DFT results

| Compound | Symmetry | System | Method | Remark | Result |
|---|---|---|---|---|---|
| polar o-ZrO₂ with 3.12% of the cations replaced by Ba and 1.56% of the O sites left vacant as compensation | - | (111) film at +3% biaxial strain, one quasi-random Zr31BaO63 cell, uniform polarization reversal with oxygen crossing the cation planes, through Pbcm | r2SCAN+rVV10 | this method missed its lab check; real films switch at far lower fields | intrinsic coercive field for forward switching, from the steepest slope of the energy path 15.2 MV/cm; intrinsic E_c from the steepest slope of the path (backward) 13.7 MV/cm |
| borosilicate glass with four B for every 15 Si, containing one interstitial Ru atom | - | charge +1, mean over cells' lowest sites | r2SCAN meta-GGA | this method missed its lab check; the glass is a bond-switching model | nearest-neighbour distance from Ru 2.42 Å |
| the gas-phase dissociative ionization e⁻ + Ru(acac)(CO) → Ru(CO)⁺ + acac + 2 e⁻ | - | acac: acetylacetonato | PBE0-D3(BJ)//ωB97X-D3(BJ) | not checked against measurements | thermochemical reaction threshold ΔE(0 K) 11.34 eV |
| Rh-Al compound RhAl | Pm3̄m, no. 221 | Al_Rh–V_Rh defect complex | RPBE | the same calculation in r2SCAN missed its lab check on diffusion in compounds | effective E_f of the defect in stoichiometric material at 300 °C 3.41 eV |
| amorphous InGaZnO₄ with a low mass density of 5.24 g cm⁻³ | - | Zn atom (bonded to 4 O; 2.16 Å from the defect) at an O vacancy holding one H (charge +1; as H on metal; the missing O was bonded to 2 In and 2 Zn; nearest metals In at 2.0 Å, Zn at 2.2 Å, In at 2.2 Å, Zn at 2.3 Å and Ga at 3.4 Å) | LAK on r2SCAN geometries | such values missed their lab check; a learned potential made the glass | ⁶⁷Zn NQCC (C_Q) 39.0 MHz |
| CH2NC adsorbed on Al/Ir-terminated IrAl(110) | - | - | r2SCAN+rVV10//rev-vdW-DF2 | the same calculation in rev-vdW-DF2 missed its lab check | formation energy taking CH₄(g), NH₃(g) and H₂(g) as reference states 3.33 eV |
| dried amorphous SiO2, with strained, exposed Si and 1.4 free OH per nm² | - | surface O atom (bonded to Si, and to Hf of the adsorbate; 0.2 Å below the adsorbate-free surface's top heavy atom; one of 2 alike) beside reacted HfF4 (split into F2Hf (on O) and 2 × F (on Si)), coverage 0.69 per nm² | r2SCAN+rVV10 | one small patch, and a learned potential made the glass; the surface is metastable, as it has a lower form; other products may be lower | O–Si bond length 1.60 Å; O–Hf bond length to the adsorbate 1.94 Å |
| CH₂NH₂* → CH₂NH* + H* on the Mo/N-terminated β-Mo₂N(001) surface | - | - | harmonic transition-state theory on RPBE//rev-vdW-DF2 | - | log10 of the reverse rate constant in s⁻¹ at 300 °C, per site at unit coverages 0.6 |
| gas-phase reaction CH3CH(CH3)NCHCHO → CH3C(CH3)NCHCHO + H | - | - | ωB97M(2)//PBE0-D3(BJ) | not checked against measurements | enthalpy of reaction at 298 K 331.6 kJ/mol |
| thermal ALD of Mo on Mo(110) from Mo(C6H6)(CO)3, then HCOOH | - | doses: 10 Pa for 2 s then 100 Pa for 10 s, with 5 s purges | a mean-field microkinetic model on RPBE//rev-vdW-DF2 (worse than guessing on published processes) | this model missed its lab check; the model has no sink for the precursor's carbon, so any that stays limits growth; saturation is unsure, as dense layers rebuild the surface; self-limited growth, with solid Mo2C favoured; the precursor alone deposits more if its residues can form a compound; growth that counts as self-limited may still rise with the dose | net Mo atom uptake per ALD cycle at 300 °C 30 atoms/nm² |
| gas-phase electron-impact dissociative ionization GeF(OH)₂ + e⁻ → OH⁺ + GeF(OH) + 2e⁻ | - | - | B2GP-PLYP-D3(BJ)//ωB97X-D3(BJ) | not checked against measurements | thermochemical reaction threshold ΔE(0 K) 14.91 eV |
| the reaction Ru(C6H6)(chd)* → Ru(cyclo[CCHCHCHCHCH])(chd)* + H* on Ru(0001) precovered with 1.3 C6H6 per nm² | - | 1.59 nm² cell, chd: 1,3-cyclohexadiene | harmonic transition-state theory on RPBE//rev-vdW-DF2 | the barrier may be too high, as the path starts above the reactants' lowest state; the reactant is unbound in this method, so this means little | log10(k_f/s⁻¹) at 200 °C 7.8; log10(k_f/s⁻¹) at 300 °C 8.7; log10(k_f/s⁻¹) at 400 °C 9.3 |
| monoclinic HfO₂(1̄11) hydroxylated to 2.3 bridged and 2.3 terminal OH groups/nm² | - | N atom (bonded to 2 H and N; accepting an H bond from O, donating an H bond to O) of intact adsorbed N2H4, coverage 0.76 per nm² | PBEsol ΔSCF on r2SCAN+rVV10 geometries | its lab check passed, but had no case like this | N 1s XPS peak position on a binding-energy scale zeroed at the adsorbate-free surface's vacuum level and calibrated with one measured line 405.57 eV |
| reaction Al(Me-amd)(CH3)* → Al(Me-amd)* + CH3* on Al-terminated θ-CuAl2(001) precovered with 8.2 N per nm² | - | 1.46 nm² cell, Me-amd: N,N'-dimethylacetamidinate | harmonic transition-state theory on rev-vdW-DF2 | this method missed its lab check on clean surfaces' barriers; the surface itself rearranges; the saddle has no imaginary mode on a rigid slab; the search may have missed a lower arrangement of the layer; may include a further rebuilding of the surface | log10(k_f/s⁻¹) at 200 °C -2.8; log10(k_f/s⁻¹) at 300 °C -0.2; log10(k_f/s⁻¹) at 400 °C 1.7; log10 of the reverse rate constant in s⁻¹ at 300 °C, per site at unit coverages 5.5 |
| a-Ta₂O₅ with an OH site density of 4.7 sites/nm² | - | reaction Hf(OiPr)4 → Hf(OiPr)3* + OiPr* (Hf(OiPr)4 = tetraisopropoxohafnium), 1.27 nm² cell | r2SCAN+rVV10 | crowded by its periodic images; one patch of a glass that a learned potential made; the saddle may be that of another motion; the slab has a lower form | d_TS(Hf–O) of the bond formed in the reaction 2.09 Å; d_TS(O–Ta) of the bond formed in the reaction 1.89 Å; d_TS(Hf–O) of the bond cleaved in the reaction 3.27 Å; minimum possible magnitude of the transition state's imaginary frequency 29 cm-1 |
| a-Al₂O₃ with an OH site density of 7.2 sites/nm² | - | MoOCl4 adsorbed on a full inhibitor layer of aniline (bound by aniline + OH* → C6H6N* + H2O; 4.5 per nm²), less one molecule per cell,, 1.11 nm² cell | optB88-vdW//r2SCAN+rVV10 | not checked against measurements; includes a rearrangement of the surface; one patch of a glass that a learned potential made; the slab has a lower form | adsorption energy for molecular (undissociated) adsorption, negative if favourable -1.27 eV |